Computed values

| Compound | Case | Method | Remark | Result |
|---|---|---|---|---|
| near-interfacial V_O in an amorphous Al2O3/InGa3Zn2O8 bilayer, both layers amorphous | 2.6 Å deep in a-InGa3Zn2O8, measured from interface 1 | TASK | one site in one model; a metastable level in HSE06; the same calculation in HSE06 missed its lab check | (+1/0) charge transition level above the VBM of amorphous InGa3Zn2O8 1.06 eV |
| an O vacancy near the interface of amorphous HfO2 on amorphous InGa3Zn2O8 | 1.0 Å into the amorphous HfO2 from interface 1 | r²SCAN | one site in one model; one charge is only metastable; includes a wider rearrangement of the stack; a lower structure may be missing; the same calculation in HSE06 missed its lab check | (+2/+1) charge transition level above the VBM of amorphous InGa3Zn2O8 4.01 eV; (+2/0) charge transition level above the VBM of amorphous InGa3Zn2O8 3.55 eV |